We ran HSE06 on Ca3Hf2Se7 in I4/mmm and found that its V/N is 27.3 A^3/atom. We ran rMS-RPBEl on CaPdBN in P4/nmm (+3% biaxial strain in the (110) plane) and found that its V/N is 14.4 A^3/atom. When monoclinic cobalt platinum nickel silicide (CoPtNi2Si4) in Pm, monoclinic (uniaxial [100] strain of +2%) is calculated with PET-OMat-S (machine-learned potential), the V/N is 12.9 A^3/atom. We ran optB88-vdW on rhombohedral intermetallic SrMg2Au2Al2 in R-3m, rhombohedral and found that its V/N is 22.5 A^3/atom. We ran PET-OMat-S (machine-learned potential) on MnFe3Co3Pt in P4mm (-2% biaxial strain in the (001) plane) (remark: not the ground state) and found that its V/N is 12.0 A^3/atom. When hexagonal hafnium tin arsenide (Hf6Sn2As) in P-62m, hexagonal is calculated with PET-OMat-S (machine-learned potential), the V/N is 21.3 A^3/atom. We ran GFN1-xTB (tight binding) on trigonal Ge6SiC in P3m1, trigonal and found that its V/N is 21.2 A^3/atom. We ran MACE-MPA-0 (machine-learned potential) on orthorhombic magnesium scandium nitride (MgSc3N) in Cmmm, orthorhombic and found that its V/N is 18.7 A^3/atom.